Formula & Space group & Case & Theory & Remark & Result \\
\hline
B adatom on bare GaN(10-10) & - & - & HSE06//r2SCAN+rVV10 & the same calculation in r2SCAN+rVV10 missed its lab check on barriers; the adatom is metastable, as it's lower once it enters or rearranges the surface; it may sink or react before it hops & activation energy for adatom hopping along the easiest direction 1.482 eV; second-lowest directional hopping barrier for surface diffusion 3.710 eV \\
amorphous Ta2O5 with 4.7 OH groups/nm² & - & surface Ta atom (bonded to 5 O, and to Cl of the adsorbate; 1.9 Å below the adsorbate-free surface's top heavy atom) beside intact adsorbed HfCl4, areal coverage of 0.79 per square nanometer & r2SCAN ΔSCF on r2SCAN+rVV10 geometries & its lab check passed, but had no case like this; one small patch, and a learned potential made the glass; the surface is metastable, as it has a lower form; less sure for a transition metal in a compound & Ta 4f7/2 chemical shift referenced to the substrate's own Ta 4f7/2 line -0.04 eV; initial-state contribution to the substrate-referenced tantalum 4f7/2 binding-energy shift -0.15 eV; Ta 4f7/2 final-state shift vs. the substrate line 0.11 eV \\
gaseous MoBr2 & - & name: molybdenum dibromide & binary-encounter-Bethe (BEB) theory on G0W0 levels//ωB97X-D3(BJ) & not checked against measurements & 70 eV total electron ionisation (EI) cross-section 14.5 Å²; 100 eV total electron ionisation (EI) cross-section 13.6 Å²; 200 eV total electron ionisation (EI) cross-section 10.3 Å²; 500 eV total electron ionisation (EI) cross-section 5.84 Å²; 1000 eV total electron ionisation (EI) cross-section 3.49 Å² \\
Hf2Si2O5N2 (amorphous) & - & reaction Hf-O + HBr → Hf-Br + H-O of one molecule with one Hf-O bond, 3-bond average, typical sites & rev-vdW-DF2 on r2SCAN+rVV10 geometries & the same calculation in r2SCAN+rVV10 missed its lab check on reaction energies; a learned potential made the glass; the search is unsure in glasses with a metal; many such bonds gave no path; at some sites the attacked bond doesn't fully break & energy of the product minus that of the free molecule plus the empty glass 1.63 eV \\
MgO & Fm-3m, No. 225 & N-for-O substitution next to an O vacancy, at the lowest point of the migration energy curve & r2SCAN & a rival form or path lies close; not checked against measurements & relaxation volume (charge state -1, electron reservoir at the VBM) 6.9 Å^3; V_rel (q = -1, EF = CBM) -2.9 Å^3 \\
ordered Mg0.125Zn0.875Se & F-43m, No. 216 & Re-for-Mg substitution, atomically ordered alloy & DD-RSH-CAM & spin-orbit coupling matters here, and is left out; less sure for a partly filled d or f shell; a charge may not be stable & (3+/2+) charge transition level above the VBM 0.26 eV; (3+/2+) charge transition level below the CBM 2.94 eV \\
baddeleyite (ZrO2) & - & Mo-for-Zr substitution, using elemental reference phases for the atomic chemical potentials & HSE06 & a hybrid suits this metal reservoir poorly; not checked against measurements & equilibrium charge state for a mid-gap Fermi level 1 e; formation energy in the +2 charge state with the Fermi level at the valence band maximum 0.84 eV; formation energy in the +1 charge state with the Fermi level at the valence band maximum 2.96 eV; formation energy in the 0 charge state with the Fermi level at the valence band maximum 5.64 eV \\
otherwise H-covered Ge(001)-2×1 & - & reaction SiCl3* + H* → SiCl2* + HCl(g) (elimination from an adsorbed fragment; the group's Cl leaves with the other site's H, and its Si atom bonds to that site) at neighbouring atoms of two dimers in one row (Ge-SiCl3 and Ge-H), 2.56 nm² cell & r2SCAN+rVV10 & not checked against measurements & reaction energy to the separated products 1.92 eV; ΔEr to the adsorbed product state, prior to desorption 1.62 eV; E_des of the gaseous product 0.29 eV \\
otherwise H-passivated 3C-SiC(001)-2×1 & - & reaction H(g) + Cl* → HCl(g) (abstraction by a radical) at a surface Si atom, H* on an Si next to the site, 1.52 nm² cell & RPBE//r2SCAN+rVV10 & not checked against measurements & energy of adsorption before reaction, with negative values for bound states 0.04 eV; reaction energy ΔE, separated reactants → separated products -0.52 eV; reaction energy from separated reactants to adsorbed products, before desorption -0.48 eV; E_des of the gaseous product -0.04 eV \\
amorphous In-Ga-Zn-O (In:Ga:Zn = 2:3:1) & - & O atom (bonded to 1 In and 2 Ga; 3.01 Å from the defect) at an O vacancy (charge +2; the missing O was bonded to 4 In; nearest metals In at 2.2 Å, In at 2.4 Å, In at 2.6 Å, Ga at 2.7 Å and In at 2.8 Å) & r2SCAN & such values missed their lab check; a learned potential made the glass & electric quadrupole coupling constant C_Q of the O-17 nucleus 5.55 MHz; quadrupolar asymmetry parameter ηQ 0.26 \\
a regular C-C bond with added H and OH near the interface of SiO2 on the polar faces of 4H-SiC (model 4) & - & 1.1 Å into the 4H-SiC from interface 1, the Si face, (0001), of 4H-SiC against SiO2 & TASK & one site in one model; a lower structure may be missing; the defect moves or rebonds away from this site; a nearby site is lower; a lower state of another sort isn't counted; its depth differs with its charge; the same calculation in HSE06 missed its lab check & (+2/+1) charge transition level above the VBM of 4H-SiC 0.66 eV \\
decomposition of chemisorbed or physisorbed SiClI2 to surface-bound SiI2 and Cl on Si/Ti-terminated Ti5Si3(0001) & - & - & rev-vdW-DF2 & the program warned about an electronic state; an earlier saddle may be higher; further bonds break past the saddle & r(Cl···Si) of the scissile bond in the transition structure 3.25 angstrom; ν‡ (magnitude of the imaginary frequency, fixed slab) 37 cm-1; transition-state net Bader charge of the adsorbate -1.21 e; zero-point vibrational energy correction to the forward reaction barrier -0.02 eV \\
zinc-blende ZnS & - & Gd-for-Zn substitution, under the most favourable growth conditions for the dopant, Δμ_Gd = -3 eV and Δμ_Zn = 0 eV relative to the elemental phases & r2SCAN with HSE06 band edges & the guest's 4f shell is frozen; not checked against measurements & formation energy in the +1 charge state with the Fermi level at the valence band maximum -0.39 eV; formation energy in the -1 charge state with the Fermi level at the valence band maximum 6.44 eV; formation energy with the Fermi level at midgap 1.30 eV \\
Si(100)-2×1 with the dangling bond of every dimer atom saturated by one H & - & etch step (*Si)2(*SiH)Si• + CCl4(g) → (*Si)2(*SiH)SiCl + CCl3(g) (the dangling bond taking Cl from CCl4), lateral cell size: 1.18 nm² & HSE06-D3(BJ)//r2SCAN+rVV10 with a ωB97M-V cluster correction & r2SCAN+rVV10 missed its lab check on barriers; no saddle was found; semilocal DFT tends to lower or remove radicals' barriers; the barrier from the intact adsorbed state is unknown & maximum energy increase from any state to any later state along the reaction path, counting desorption 0.26 eV \\
F⁻-assisted reaction SiF3-OSi(OH)3 + H2O (aq, Si-O cleavage, SiO2 cluster model) & - & 3 additional explicit water molecules, 1 M etchant, associative pathway, not the lowest path found & LC-ωPBE-D3(BJ)/SMD//B3LYP-D4 & this method missed its lab check; the vibrations don't confirm a saddle & maximum Gibbs energy rise from the reactants or any minimum to a later transition state at 25 °C 53.1 kJ mol⁻¹ \\
aqueous-phase reaction of F⁻ with SiF3-SiH2OH (Si cluster model) that breaks the Si-Si bond & - & 3 additional explicit water molecules, 1 M etchant, associative pathway, not the lowest path found & ωB97M-V/C-PCM//B3LYP-D4 & this method missed its lab check & maximum Gibbs energy rise from the reactants or any minimum to a later transition state at 25 °C 82.8 kJ mol⁻¹ \\